Relaxed structures from a DFT study of CH3NCH2 adsorbed on Si-terminated Mo3Si(110) precovered with 17.7 Si per nm²

They can include metastable forms and reference structures, such as a clean host or a free molecule. Learned potentials proposed many of the starting structures, and made any amorphous part.

A slab (C2H5Mo48NSi48), relaxed in rev-vdW-DF2 with the first 32 atoms held:
104
Lattice="11.9807 0 0 -3.9936 11.2955 0 0 0 25" pbc="T T F"
Si 5.99 0 6
Si 9.984 1.412 6
Si 1.997 2.824 6
Si 5.99 4.236 6
Si -1.997 5.648 6
Si 1.997 7.06 6
Si 5.99 8.472 6
Si -1.997 9.884 6
Mo 0.499 0.706 6.865
Mo 3.494 0.706 6.865
Mo -0.499 3.53 6.865
Mo 8.486 3.53 6.865
Mo 4.493 6.354 6.865
Mo 7.488 6.354 6.865
Mo 0.499 9.178 6.865
Mo 3.494 9.178 6.865
Mo 7.987 0.706 7.729
Mo 5.99 2.118 7.729
Mo 3.994 3.53 7.729
Mo 1.997 4.942 7.729
Mo 0 6.354 7.729
Mo -1.997 7.766 7.729
Mo 7.987 9.178 7.729
Mo 5.99 10.589 7.729
Mo 1.498 2.118 8.594
Mo 10.483 2.118 8.594
Mo 6.489 4.942 8.594
Mo 9.485 4.942 8.594
Mo 2.496 7.766 8.594
Mo 5.491 7.766 8.594
Mo -1.498 10.589 8.594
Mo 1.498 10.589 8.594
Si -0.014 4.222 9.447
Si 3.991 9.858 9.444
Si 0.013 0.018 9.471
Si 3.97 1.395 9.462
Si 8.003 2.848 9.467
Si 4.009 5.656 9.456
Si 7.973 7.041 9.475
Si 0.004 8.49 9.457
Mo 9.468 0.659 10.292
Mo 6.528 0.751 10.277
Mo 5.464 3.477 10.278
Mo 2.526 3.572 10.295
Mo 1.458 6.287 10.27
Mo -1.47 6.423 10.304
Mo -2.559 9.128 10.305
Mo 6.542 9.223 10.293
Mo 1.968 0.691 11.22
Mo 0.004 2.143 11.186
Mo 10.008 3.564 11.182
Mo 8.001 4.953 11.221
Mo 6.004 6.342 11.221
Mo 3.985 7.73 11.178
Mo 1.991 9.181 11.163
Mo 0.001 10.601 11.183
Mo -0.443 7.835 12.137
Mo 4.436 10.463 12.097
Mo 4.418 2.053 12.161
Mo 7.586 2.154 12.17
Mo 0.483 4.864 12.195
Mo 3.544 5.008 12.162
Mo 8.412 7.734 12.269
Mo 7.53 10.693 12.267
Si 1.882 6.996 12.601
Si 6.056 8.556 12.645
Si 6.078 0.124 12.711
Si 9.925 1.293 12.726
Si 2.028 2.909 12.735
Si 5.916 4.097 12.709
Si -1.895 5.763 12.685
Si -1.991 9.757 12.658
Si 3.278 8.863 13.529
Si 0.734 9.628 13.492
Si 3.248 0.462 13.587
Si -0.9 3.191 13.612
Si 7.291 5.837 13.635
Si 4.806 6.554 13.612
Si 0.574 1.159 13.663
Si 8.695 3.774 13.682
Si 8.062 0.569 14.329
Si 5.997 2.133 14.35
Si 3.882 3.523 14.388
Si 2.206 5.332 14.357
Si 5.931 10.407 14.358
Si 8.521 9.764 14.503
Si -1.586 6.461 14.895
Si 8.102 7.514 15.12
Si 0.148 4.556 15.17
Si 2.247 7.568 15.242
Si 5.696 8.085 15.231
Si -0.098 8.245 15.166
Si 1.755 2.518 15.332
Si 6.01 4.364 15.348
Si 1.937 11.175 15.286
Si -1.29 10.476 15.552
N 4.76 7.925 16.69
C 3.307 7.879 16.822
H 2.928 8.838 17.237
H 3.028 7.085 17.546
H 6.517 8.225 17.824
C 5.425 8.224 17.958
H 5.12 9.211 18.353
H 5.175 7.456 18.709

A slab (C2H5Mo48NSi48), relaxed in rev-vdW-DF2 with the first 32 atoms held:
104
Lattice="11.9807 0 0 -3.9936 11.2955 0 0 0 25" pbc="T T F"
Si 5.99 0 6
Si 9.984 1.412 6
Si 1.997 2.824 6
Si 5.99 4.236 6
Si -1.997 5.648 6
Si 1.997 7.06 6
Si 5.99 8.472 6
Si -1.997 9.884 6
Mo 0.499 0.706 6.865
Mo 3.494 0.706 6.865
Mo -0.499 3.53 6.865
Mo 8.486 3.53 6.865
Mo 4.493 6.354 6.865
Mo 7.488 6.354 6.865
Mo 0.499 9.178 6.865
Mo 3.494 9.178 6.865
Mo 7.987 0.706 7.729
Mo 5.99 2.118 7.729
Mo 3.994 3.53 7.729
Mo 1.997 4.942 7.729
Mo 0 6.354 7.729
Mo -1.997 7.766 7.729
Mo 7.987 9.178 7.729
Mo 5.99 10.589 7.729
Mo 1.498 2.118 8.594
Mo 10.483 2.118 8.594
Mo 6.489 4.942 8.594
Mo 9.485 4.942 8.594
Mo 2.496 7.766 8.594
Mo 5.491 7.766 8.594
Mo -1.498 10.589 8.594
Mo 1.498 10.589 8.594
Si 0.002 8.487 9.433
Si 3.993 9.857 9.437
Si 0.008 0.01 9.469
Si 3.974 1.401 9.458
Si 7.999 2.851 9.477
Si -0.002 4.226 9.46
Si 4.015 5.656 9.463
Si 7.965 7.04 9.48
Mo 9.461 0.661 10.287
Mo 6.529 0.753 10.282
Mo 5.463 3.478 10.291
Mo 2.535 3.575 10.301
Mo 1.466 6.298 10.276
Mo -1.482 6.385 10.3
Mo -2.556 9.128 10.296
Mo 6.521 9.214 10.31
Mo 2 9.192 11.131
Mo 1.971 0.697 11.209
Mo 0.002 2.141 11.182
Mo 10.003 3.578 11.187
Mo 8.018 4.961 11.245
Mo 6.001 6.348 11.245
Mo 3.983 7.728 11.183
Mo 0.001 10.611 11.158
Mo -0.448 7.867 12.024
Mo 4.429 10.453 12.088
Mo 4.417 2.035 12.171
Mo 7.573 2.143 12.189
Mo 0.465 4.887 12.177
Mo 3.537 5.026 12.174
Mo 8.439 7.737 12.202
Mo 7.53 10.674 12.236
Si 1.851 7.046 12.645
Si 6.066 0.093 12.707
Si 9.917 1.277 12.714
Si 2.024 2.943 12.742
Si 5.907 4.098 12.724
Si 6.056 8.526 12.748
Si -1.978 9.75 12.681
Si -1.839 5.898 12.867
Si 0.804 9.54 13.488
Si 3.254 0.41 13.595
Si 0.607 1.14 13.609
Si -0.907 3.175 13.552
Si 7.336 5.842 13.62
Si 3.325 8.831 13.555
Si 8.71 3.778 13.668
Si 4.848 6.544 13.659
Si 8.029 0.578 14.327
Si 5.907 10.458 14.337
Si 5.957 2.122 14.372
Si 3.856 3.516 14.383
Si 2.376 5.573 14.431
Si 8.43 9.774 14.479
Si -0.424 8.005 14.727
Si 0.449 4.398 14.994
Si 7.841 7.61 15.086
Si 1.82 2.385 15.335
Si 6.003 4.379 15.324
Si -1.341 5.88 15.259
Si 5.524 8.227 15.315
Si 1.92 11.136 15.296
Si 2.031 7.877 15.374
Si -1.318 10.224 15.434
N 9.593 5.843 16.613
C 8.554 6.861 16.722
H 7.654 6.404 17.176
H 8.86 7.699 17.383
H 10.419 4.124 17.5
H 8.65 4.292 17.7
C 9.607 4.845 17.673
H 9.765 5.317 18.659

A slab (C2H5Mo48NSi48), relaxed in rev-vdW-DF2 with the first 32 atoms held:
104
Lattice="11.9807 0 0 -3.9936 11.2955 0 0 0 25" pbc="T T F"
Si 5.99 0 6
Si 9.984 1.412 6
Si 1.997 2.824 6
Si 5.99 4.236 6
Si -1.997 5.648 6
Si 1.997 7.06 6
Si 5.99 8.472 6
Si -1.997 9.884 6
Mo 0.499 0.706 6.865
Mo 3.494 0.706 6.865
Mo -0.499 3.53 6.865
Mo 8.486 3.53 6.865
Mo 4.493 6.354 6.865
Mo 7.488 6.354 6.865
Mo 0.499 9.178 6.865
Mo 3.494 9.178 6.865
Mo 7.987 0.706 7.729
Mo 5.99 2.118 7.729
Mo 3.994 3.53 7.729
Mo 1.997 4.942 7.729
Mo 0 6.354 7.729
Mo -1.997 7.766 7.729
Mo 7.987 9.178 7.729
Mo 5.99 10.589 7.729
Mo 1.498 2.118 8.594
Mo 10.483 2.118 8.594
Mo 6.489 4.942 8.594
Mo 9.485 4.942 8.594
Mo 2.496 7.766 8.594
Mo 5.491 7.766 8.594
Mo -1.498 10.589 8.594
Mo 1.498 10.589 8.594
Si 3.986 9.852 9.449
Si 0.002 0.008 9.459
Si 3.973 1.397 9.459
Si 8 2.845 9.466
Si -0.006 4.232 9.453
Si 4.015 5.661 9.467
Si 7.967 7.033 9.467
Si 0.008 8.482 9.454
Mo 6.525 0.75 10.286
Mo 9.458 0.658 10.287
Mo 5.461 3.482 10.282
Mo 2.538 3.595 10.289
Mo 1.472 6.283 10.298
Mo -1.456 6.406 10.303
Mo -2.56 9.124 10.276
Mo 6.517 9.206 10.312
Mo 1.964 0.696 11.193
Mo 0.002 2.147 11.159
Mo 10.005 3.557 11.181
Mo 7.998 4.945 11.212
Mo 5.99 6.338 11.239
Mo 3.977 7.718 11.201
Mo 1.989 9.177 11.158
Mo -0.002 10.592 11.178
Mo -0.483 7.838 12.135
Mo 4.448 10.451 12.093
Mo 4.436 2.044 12.155
Mo 7.594 2.15 12.181
Mo 0.476 4.862 12.244
Mo 8.408 7.721 12.175
Mo 7.518 10.685 12.222
Mo 3.54 5.016 12.256
Si 1.855 7.038 12.644
Si -2.037 9.755 12.616
Si 6.088 0.102 12.72
Si 9.941 1.3 12.71
Si 2.053 2.919 12.652
Si 5.921 4.092 12.717
Si -1.916 5.759 12.693
Si 6.053 8.514 12.75
Si 3.232 0.445 13.509
Si 0.799 9.552 13.481
Si 0.554 1.175 13.606
Si -0.937 3.217 13.631
Si 7.295 5.872 13.615
Si 3.305 8.865 13.551
Si 8.669 3.79 13.708
Si 4.859 6.54 13.704
Si 8.075 0.605 14.325
Si 5.956 2.116 14.347
Si 3.855 3.504 14.424
Si 8.361 9.732 14.447
Si 5.908 10.413 14.356
Si 2.271 5.623 14.472
Si -1.562 6.554 14.866
Si 0.213 4.651 15.123
Si 8.126 7.484 15.097
Si 1.683 2.703 15.246
Si 6.035 4.357 15.329
Si -0.16 8.391 15.258
Si -1.507 10.457 15.339
Si 1.987 11.155 15.287
Si 5.664 8.129 15.373
Si 2.341 7.896 15.541
N 1.644 1.618 16.639
H 11.803 0.491 16.695
C 2.569 0.516 16.795
H 3.613 0.869 16.754
H -0.329 2.229 17.085
C 0.319 1.348 17.198
H 2.41 0.023 17.769
H 0.407 1.113 18.271

A slab (C2H5Mo48NSi48), relaxed in rev-vdW-DF2 with the first 32 atoms held:
104
Lattice="11.9807 0 0 -3.9936 11.2955 0 0 0 25" pbc="T T F"
Si 5.99 0 6
Si 9.984 1.412 6
Si 1.997 2.824 6
Si 5.99 4.236 6
Si -1.997 5.648 6
Si 1.997 7.06 6
Si 5.99 8.472 6
Si -1.997 9.884 6
Mo 0.499 0.706 6.865
Mo 3.494 0.706 6.865
Mo -0.499 3.53 6.865
Mo 8.486 3.53 6.865
Mo 4.493 6.354 6.865
Mo 7.488 6.354 6.865
Mo 0.499 9.178 6.865
Mo 3.494 9.178 6.865
Mo 7.987 0.706 7.729
Mo 5.99 2.118 7.729
Mo 3.994 3.53 7.729
Mo 1.997 4.942 7.729
Mo 0 6.354 7.729
Mo -1.997 7.766 7.729
Mo 7.987 9.178 7.729
Mo 5.99 10.589 7.729
Mo 1.498 2.118 8.594
Mo 10.483 2.118 8.594
Mo 6.489 4.942 8.594
Mo 9.485 4.942 8.594
Mo 2.496 7.766 8.594
Mo 5.491 7.766 8.594
Mo -1.498 10.589 8.594
Mo 1.498 10.589 8.594
Si 0.004 8.489 9.431
Si 3.993 9.859 9.436
Si 0.006 0.009 9.465
Si 3.975 1.402 9.459
Si 7.999 2.852 9.48
Si -0.003 4.226 9.459
Si 4.017 5.656 9.463
Si 7.964 7.039 9.481
Mo 9.457 0.662 10.289
Mo 6.528 0.754 10.283
Mo 5.461 3.478 10.294
Mo 2.537 3.574 10.3
Mo 1.469 6.297 10.275
Mo -1.478 6.389 10.294
Mo -2.557 9.127 10.295
Mo 6.516 9.214 10.31
Mo 1.998 9.196 11.129
Mo 1.971 0.698 11.207
Mo 0 2.139 11.177
Mo 10.005 3.584 11.194
Mo 5.996 6.35 11.244
Mo 3.98 7.732 11.181
Mo 0 10.616 11.158
Mo 8.017 4.968 11.253
Mo -0.441 7.864 12.018
Mo 4.427 10.448 12.091
Mo 4.414 2.035 12.18
Mo 7.571 2.142 12.192
Mo 0.471 4.886 12.17
Mo 3.538 5.028 12.177
Mo 8.437 7.752 12.199
Mo 7.523 10.674 12.221
Si 1.868 7.044 12.644
Si 6.062 0.092 12.711
Si 9.914 1.276 12.714
Si 2.022 2.942 12.739
Si 5.915 4.101 12.725
Si -1.972 9.75 12.681
Si 6.043 8.514 12.755
Si -1.833 5.905 12.857
Si -0.882 3.154 13.54
Si 0.786 9.534 13.488
Si 3.257 0.397 13.611
Si 0.623 1.116 13.599
Si 7.379 5.839 13.624
Si 3.311 8.838 13.567
Si 8.729 3.761 13.669
Si 4.894 6.473 13.687
Si 8.018 0.579 14.327
Si 5.906 10.474 14.333
Si 5.954 2.135 14.377
Si 3.847 3.51 14.389
Si 2.356 5.555 14.424
Si 8.406 9.73 14.444
Si -0.419 7.975 14.743
Si 0.425 4.397 15
Si 7.737 7.602 15.149
Si -1.387 5.864 15.218
Si 1.805 2.382 15.329
Si 5.996 4.411 15.328
Si 5.435 8.25 15.293
Si 1.91 11.14 15.297
Si 2.027 7.851 15.38
Si -1.359 10.183 15.426
N 8.509 7.055 16.608
C 9.409 5.916 16.711
H 8.87 4.954 16.842
H -1.919 6.042 17.597
H 7.366 8.431 17.731
C 8.042 7.577 17.889
H 7.492 6.807 18.46
H 8.896 7.926 18.497

A slab (C2H5Mo48NSi48), relaxed in rev-vdW-DF2 with the first 32 atoms held:
104
Lattice="11.9807 0 0 -3.9936 11.2955 0 0 0 25" pbc="T T F"
Si 5.99 0 6
Si 9.984 1.412 6
Si 1.997 2.824 6
Si 5.99 4.236 6
Si -1.997 5.648 6
Si 1.997 7.06 6
Si 5.99 8.472 6
Si -1.997 9.884 6
Mo 0.499 0.706 6.865
Mo 3.494 0.706 6.865
Mo -0.499 3.53 6.865
Mo 8.486 3.53 6.865
Mo 4.493 6.354 6.865
Mo 7.488 6.354 6.865
Mo 0.499 9.178 6.865
Mo 3.494 9.178 6.865
Mo 7.987 0.706 7.729
Mo 5.99 2.118 7.729
Mo 3.994 3.53 7.729
Mo 1.997 4.942 7.729
Mo 0 6.354 7.729
Mo -1.997 7.766 7.729
Mo 7.987 9.178 7.729
Mo 5.99 10.589 7.729
Mo 1.498 2.118 8.594
Mo 10.483 2.118 8.594
Mo 6.489 4.942 8.594
Mo 9.485 4.942 8.594
Mo 2.496 7.766 8.594
Mo 5.491 7.766 8.594
Mo -1.498 10.589 8.594
Mo 1.498 10.589 8.594
Si 3.987 9.855 9.449
Si 0.005 0.013 9.462
Si 3.973 1.398 9.455
Si 8.003 2.848 9.468
Si -0.007 4.226 9.458
Si 4.013 5.661 9.461
Si 7.967 7.033 9.468
Si 0.009 8.487 9.456
Mo 9.46 0.659 10.288
Mo 6.529 0.751 10.279
Mo 5.465 3.479 10.28
Mo 2.534 3.592 10.289
Mo 1.463 6.289 10.294
Mo -1.456 6.411 10.302
Mo -2.562 9.123 10.276
Mo 6.517 9.208 10.308
Mo 1.973 0.698 11.193
Mo 0.01 2.147 11.194
Mo 10.01 3.559 11.186
Mo 8.004 4.95 11.218
Mo 5.993 6.341 11.231
Mo 3.979 7.725 11.19
Mo 1.993 9.185 11.163
Mo 0.006 10.603 11.173
Mo 4.431 2.037 12.148
Mo -0.476 7.848 12.134
Mo 4.446 10.454 12.104
Mo 7.586 2.15 12.174
Mo 0.488 4.872 12.242
Mo 3.54 5.024 12.207
Mo 8.41 7.733 12.201
Mo 7.516 10.686 12.21
Si 1.861 7.042 12.641
Si -2.03 9.774 12.6
Si 6.091 0.108 12.712
Si 9.93 1.299 12.718
Si 2.067 2.916 12.679
Si 5.916 4.088 12.706
Si -1.918 5.772 12.683
Si 6.041 8.516 12.74
Si 3.251 0.417 13.547
Si 0.819 9.555 13.485
Si 0.548 1.146 13.634
Si -0.941 3.21 13.618
Si 7.27 5.862 13.608
Si 3.312 8.855 13.563
Si 8.668 3.782 13.694
Si 4.833 6.56 13.68
Si 8.055 0.6 14.334
Si 5.946 2.122 14.339
Si 8.302 9.518 14.339
Si 3.885 3.617 14.375
Si 2.25 5.581 14.443
Si 5.918 10.43 14.355
Si -1.487 6.41 14.888
Si 1.779 2.583 15.199
Si 0.255 4.538 15.158
Si 8.153 7.347 15.165
Si -0.158 8.31 15.199
Si 6.049 4.355 15.333
Si -1.59 10.287 15.265
Si 1.948 11.159 15.29
Si 5.686 8.136 15.354
Si 2.332 7.841 15.529
H 3.575 1.461 16.532
N 2.045 0.024 16.644
C 2.48 1.4 16.651
H -0.029 0.35 17.052
H -3.421 9.999 17.391
C -3.155 11.066 17.428
H 2.225 1.879 17.611
H 1.008 0.043 18.483
